DFT results

r2SCAN+rVV10 run on a free-standing (110) film of 8 cation layers cut from polar orthorhombic (Pca21) Hf0.5Zr0.5O2, polar axis c, Hf and Zr in alternate planes, with 2 × (O replaced by 2 F) on each face per 37 Å² cell (remark: not checked against measurements) finished: effective coordination number (ECoN) of cation layer 1, counted from the surface (average of the two surfaces) = 5.6, effective coordination number (ECoN) of cation layer 2, counted from the surface (average of the two surfaces) = 6.5, effective coordination number (ECoN) of cation layer 3, counted from the surface (average of the two surfaces) = 6.6, effective coordination number (ECoN) of cation layer 4, counted from the surface (average of the two surfaces) = 6.7
r2SCAN+rVV10 run on unsupported 5-cation-layer ZrO2 (101) slab cleaved from the tetragonal P42/nmc phase, (a, b, c) = (3.6, 3.6, 5.2) Å for indexing, bare slab in a (1 × 2) simulation cell (remark: not checked against measurements) finished: effective coordination number (ECoN) of cation layer 1, counted from the surface (average of the two surfaces) = 5.6, effective coordination number (ECoN) of cation layer 2, counted from the surface (average of the two surfaces) = 6.8, effective coordination number (ECoN) of cation layer 3, counted from the surface (average of the two surfaces) = 6.8
r2SCAN+rVV10 run on free-standing (111) slab of polar orthorhombic (Pca21) HfO2 with 5 cation layers, polar axis [001], H2O-covered surfaces (3 H2O/45 Å² each) (remark: not checked against measurements) finished: eff. coordination no., cation layer 1 from the positive-polarization side = 6.3, eff. coordination no., cation layer 2 from the positive-polarization side = 6.5, eff. coordination no., cation layer 3 from the positive-polarization side = 6.6, eff. coordination no., cation layer 4 from the positive-polarization side = 6.6, eff. coordination no., cation layer 5 from the positive-polarization side = 6.6